Simulation summary

## LiCo₂Rh (space group Pm)
r2SCAN results
ρ_calc: 7.95 g/cc
energy above the convex hull of competing phases: 37 meV atom⁻¹
E_coh: 4.17 eV atom⁻¹
density of states at the Fermi level: 0.65 per eV per atom

## Mg₄(BH₄)(BO₃)₂F (space group C2)
r2SCAN+rVV10 results
ρ_calc: 1.70 g/cc
energy above the convex hull of competing phases: 75 meV atom⁻¹
E_coh: 5.09 eV atom⁻¹